CH<sub>2</sub>NH<sub>2</sub>(a) → CHNH<sub>2</sub>(a) + H(a) on the Mo(111) facet
functional: r2SCAN+rVV10//rev-vdW-DF2
remark: not checked against measurements
reaction energy relative to isolated adsorbed species, without coadsorbate interactions: 0.02 eV

reaction CH<sub>3</sub>C* + O* → CH<sub>2</sub>C* + OH* on the Ru(0001) surface
functional: rev-vdW-DF2
remark: not checked against measurements
reaction energy relative to isolated adsorbed species, without coadsorbate interactions: 0.63 eV

surface reaction HI_ads + O_ads → OH_ads + I_ads on Rh(111)
functional: RPBE//rev-vdW-DF2
remark: not checked against measurements
reaction energy relative to isolated adsorbed species, without coadsorbate interactions: -1.54 eV

methylated a-SiO<sub>2</sub> (SiOCH model) with 2.8 Si-CH<sub>3</sub> and 1.4 OH per nm², reaction O-H* + Ru(EtCp)(dmpd) → O-Ru(EtCp)* + Hdmpd (Ru(EtCp)(dmpd) = (2,4-dimethylpentadienyl)(ethylcyclopentadienyl)ruthenium) at a full inhibitor layer of (dimethylamino)trimethylsilane (bound by SiMe3(NMe2) + H* → SiC3H9* + C2H7N; 0.7 per nm²), lateral cell area: 1.45 nm²
functional: optB88-vdW//r2SCAN+rVV10
remark: not checked against measurements; one patch of a glass that a learned potential made; the slab may have a lower form
ΔE<sub>rxn</sub> (separated reactants → adsorbed products): -0.31 eV
ΔE, separated reactants → separated products: 1.46 eV

pristine W(110), reaction Mo(NtBu)2(NMe2)2 → Mo(NtBu)2(NMe2)* + NMe2* (Mo(NtBu)2(NMe2)2 = bis(tert-butylimido)bis(dimethylamido)molybdenum) at a full inhibitor layer of ethanol (bound by EtOH → C2H5O* + ½ H2; 6.7 per nm²), less one molecule per cell,, lateral cell area: 1.48 nm²
functional: optB88-vdW//r2SCAN+rVV10
remark: not checked against measurements; a product has no bond to the surface, and might desorb; the reference layer relaxed to a lower form
ΔE<sub>rxn</sub> (separated reactants → adsorbed products): 0.56 eV

reaction IrCp(CO)2* + O* → IrCp(CO)* + CO2* on Ir(111)
functional: r2SCAN+rVV10//rev-vdW-DF2
remark: this method puts whole depositions too far uphill
reaction energy relative to isolated adsorbed species, without coadsorbate interactions: 0.57 eV

the reaction BBB* → B2* + B* on Al/Rh-terminated RhAl(110)
functional: rev-vdW-DF2
remark: not checked against measurements
reaction energy relative to isolated adsorbed species, without coadsorbate interactions: 0.53 eV

otherwise hydrogen-terminated 4H-SiC(000-1) surface with steps one bilayer high, reaction BH3(g) → BH2* + H* (dissociative adsorption; BH2 goes to the C atom and H to the Si atom) at an atom of a step's edge and the lower terrace's nearest (bare Si and bare C), 2.62 nm² slab cell
functional: HSE06-D3(BJ)//r2SCAN+rVV10
remark: not checked against measurements
reaction energy ΔE, separated reactants → product: -4.06 eV